Simulation summary

With r²SCAN, we obtain for the (001) facet of Ga₃Cu₆Zr₁₇Sc₂Si₂₅S₄ (space group Amm2, no. 38) a ΔE_ads(CO) at the r²SCAN level of -0.84 eV.

Calculations on Ta₂SnTeO₁₀ (space group P1, no. 1) with r²SCAN yield a calculated lowest direct bandgap of 2.97 eV.

Calculations on Hf₄Lu₂SrS₁₂ (space group C2/m, no. 12) (element: S) with r2SCAN+rVV10 yield a S vacancy formation energy E_vac at the surface of 4.53 eV.

With r2SCAN+rVV10, we obtain for the (110) facet of Bi₂Hf (space group Pnnm, no. 58) a γ_surf of 0.9 J/m2.

With r²SCAN, we obtain for Pu₂Y (space group P6/mmm, no. 191) a net spin moment of 0.0 Bohr magnetons per atom.

With r²SCAN, we obtain for K2NiF4-type SnSr₂O₄ (space group I4/mmm, no. 139) a G of 72 GPa and a Young's modulus E of 182 GPa.

Calculations on SnAl₅As₃Te (space group Cm, no. 8) with r²SCAN yield an atomic volume of 26 Å³ per atom.

With HSE, we obtain for NbY₃O₇ (space group Imma, no. 74) a calculated bandgap of 4.2 eV.

Calculations on Mg₄GeBiI (space group P3̄m1, no. 164) with r2SCAN+rVV10 yield a bulk modulus of 31 GPa.

Calculations on Mo₆Ta₃CsSi₁₈N₃₆ (space group P6̄m2, no. 187) with r²SCAN yield a bulk modulus of 74 GPa.

Calculations on the (001) facet of Tl₂Pd₅Y (space group I4/mmm, no. 139) (slab: large) with RPBE (remark: relaxed again to a c axis 8% longer than its try's) yield a ΔE_O (RPBE) of 2.20 eV.

With r²SCAN, we obtain for LiBe2BO4 (space group Pmn21) a formation energy of -2.8 eV/atom.